{"compound": "clean monoclinic HfO2(-111) slab", "system": "F atom (in F5W; bonded to W; 1.9 Å above the adsorbate-free surface's top heavy atom; one of 2 alike) of the adsorbed product of the step WF6 → WF5* + F*, surface coverage 0.76 nm⁻²", "method": "r²SCAN ΔSCF on r²SCAN+rVV10 geometries", "remark": "not checked against measurements; the product may have lower forms", "initial-state part of the F 1s shift (relative to F bonded to W in gaseous WF6) [eV]": -1.30}
{"compound": "clean monoclinic ZrO2(-111) slab", "system": "F atom (bonded to S; one of 5 alike) of intact adsorbed SF6, surface coverage 0.75 nm⁻²", "method": "r²SCAN ΔSCF on r²SCAN+rVV10 geometries", "remark": "not checked against measurements", "initial-state part of the F 1s shift (relative to F bonded to S in gaseous SF6) [eV]": 0.72}
{"compound": "bare MgO(100)", "system": "F atom (bonded to Mo, and to Mg of the surface; one of 4 alike) of intact adsorbed MoF6, coverage 0.71 per nm²", "method": "r²SCAN ΔSCF on r²SCAN+rVV10 geometries", "remark": "not checked against measurements; a bond of the surface opens", "initial-state part of the F 1s shift (relative to F bonded to Mo in gaseous MoF6) [eV]": -2.10}
{"compound": "hydroxylated anatase TiO2(001), with 4.7 terminal OH per nm²", "system": "F atom (bonded to Mo; F-Mo 1.84 Å; one of 2 alike) of intact adsorbed MoF6, coverage 0.78 per nm²", "method": "r²SCAN ΔSCF on r²SCAN+rVV10 geometries", "remark": "not checked against measurements; the real surface's full reconstruction is left out; at best metastable, as a reacted form is lower", "initial-state part of the F 1s shift (relative to F bonded to Mo in gaseous MoF6) [eV]": -1.16}